Calculated properties

formula & space group & system & theory & remark & result \\
\hline
SnSi$_{5}$ & Imm2 & under 1 GPa & GW (G0W0@PBE) & - & calculated band gap 0.78 eV \\
In6Ga2Te7S & Amm2 & - & DFT-r2SCAN & - & volume 31.3 Å³ per atom \\
1T-SnSe$_{2}$ & P-3m1 & under biaxial strain of -0.5% in the (0001) plane & PBE+D3(BJ) & - & strain normal to the (0001) plane 0.564 % \\
Pd$_{2}$LaP$_{2}$ & I4/mmm & under biaxial strain of +2.4% in the (001) plane & DFT-PBEsol & - & density of states within about 0.2 eV of the Fermi level 0.318 states/eV per atom; energy relative to the unstrained cell 9.893 meV/atom; mean in-plane stress, positive in tension 3.800 GPa \\
α-quartz SiO$_{2}$ & - & under biaxial strain of -2.4% in the (0001) plane & DFT-PBEsol & - & strain normal to the (0001) plane 0.467 % \\
Sn$_{2}$SiGeSe$_{8}$ & P-1 & under 2 GPa & DFT-PBEsol & - & volume 23.4 Å³ per atom \\
SnCuMgGeO$_{6}$ & R3 & - & DFT (LDA) & doubtful: it includes the strain energy of another functional's geometry & formation energy -1.81 eV per atom \\
MoReS$_{4}$ & P-3m1 & - & DFT (LDA) & - & density of states within about 0.4 eV of the Fermi level 0.459 states/eV per atom \\
InSbSTe$_{2}$ & R3m & - & revTPSS & doubtful: it includes the strain energy of another functional's geometry & formation energy -0.05 eV per atom \\
WTiO$_{5}$ & Amm2 & under biaxial strain of -1.2% in the (001) plane & DFT-PBEsol & - & density of states within about 0.2 eV of the Fermi level 0.087 states/eV per atom; energy relative to the unstrained cell 6.712 meV/atom; mean in-plane stress, positive in tension -6.620 GPa \\
Ge$_{3}$Si$_{7}$ & Cm & under biaxial strain of +1% in the (100) plane & Tersoff (force field) & - & energy relative to the unstrained cell 2.394 meV/atom; mean in-plane stress, positive in tension 1.827 GPa \\
C & - & two-dimensional crystal, uniaxially strained in-plane by +2%, normal to a shortest lattice vector & CHGNet 0.3.0 (machine-learned potential) & - & lowest optical phonon at the zone centre (negative if imaginary) 469.9 cm⁻¹ \\
AlN & P6$_{3}$/mmc & - & rVV10 & - & hole mass (harmonic mean over directions) 1.984 m_e \\
MAX-phase Ti$_{2}$CGe & - & -0.75% uniaxial deformation along [0001] & PET-OMat-S (machine-learned potential) & - & volume 13.4 Å³ per atom \\
ZnSiN$_{2}$ & P3m1 & under 5 GPa & DFT-r2SCAN & - & volume 10.2 Å³ per atom \\
sudovikovite (PtSe$_{2}$) & - & - & DFT (LDA) & without LO-TO splitting & highest zone-center phonon 221 cm⁻¹ \\